Compound & Symmetry & Functional & Surface energy [J/m²] \\
\hline
(130) RbPrZnSe$_{3}$ surface & Cmcm & r²SCAN & 0.32 \\